When a (10-10)-oriented surface of D019 InTi3 is calculated with PBEsol, the work function Φ is 4.2 eV.